Computed values

(0001)-oriented InSc$_{2}$B$_{3}$ surface in P-3m1, trigonal / r²SCAN / work function Φ: 4.44 eV
SiO$_{2}$ in P2/c, monoclinic / HSE / theoretical electronic band gap: 7.58 eV; vs experiment: SiO2 (hexagonal, P3121): band gap = 8.9 eV (direct)
Ti$_{2}$Pt$_{2}$Li$_{2}$O$_{9}$ in P-3c1, trigonal / r2SCAN, for its lowest face / surface energy γ: 0.35 J m⁻² / surface IP: 5.78 eV
Mn$_{5}$LiN$_{6}$ in C2/m, monoclinic / r²SCAN / crystal density: 5.74 g/cm^3 / E$_{compound}$ − E$_{competing}$ phases: -52 meV atom⁻¹ / cohesion energy: 4.50 eV/atom / DOS(E$_{F}$): 0.22 per eV per atom
MgSi$_{2}$O$_{5}$ in P2/c, monoclinic / HSE / theoretical electronic band gap: 6.86 eV
barium thorium tantalum nitride (Ba₂ThTa₂N₆) in I4/mmm, No. 139, (001) surface plane / r²SCAN / surface energy γ: 0.43 J m⁻²
AlGaCo$_{2}$ in Fm-3m, cubic / r²SCAN / G-modulus: 118 GPa / Young's modulus (Y): 290 GPa
Ca$_{2}$LaMg$_{2}$Ge$_{2}$O$_{12}$As in I4$_{1}$/acd, tetragonal / PBE0 / mean atomic volume: 12.2 Å³ per atom